At the r2SCAN level, arsenic at the oxygen position in indium gallium zinc oxide [R3m] (ordered model, O site coordinated by 1 Ga and 3 Zn, charge state -1) shows an on-site spring constant k_min of arsenic in the most compliant direction of 15.7 eV/Å², an on-site force constant of As along the intermediate principal axis of 17.0 eV/Å² and an As self-force constant along the stiffest principal axis of 17.1 eV/Å².